Simulation summary

Formula  Case  Method  Remark  Electronic energy ΔE of the first intermediate (an adduct) with the separated reactants as zero [kJ/mol]  Electronic energy of TS2 (Ge–O bond formation) relative to separated reactants [kJ/mol]  Electronic energy of the addition intermediate Int2 relative to the separated-reactant asymptote [kJ/mol]  E_rel of TS3 (3 H transfers, electronic energy, zero at isolated reactants) [kJ/mol]  Electronic energy of INT3 (adduct) relative to the separated reactants [kJ/mol]  ΔE_elec of TS4 (Ge–O cleavage) vs. separated reactants [kJ/mol]
Ge–O bond-breaking reaction between HF2⁻ and GeF3-OSi(OH)3 (germanium silicate in the cluster approximation) under aqueous conditions  3 further explicit waters, etchant at 1 mol/L, associative path  ωB97M-V/SMD//B3LYP-D4  this method missed its lab check  -140.1  -127.0  -166.0  -143.5  -148.1  -121.0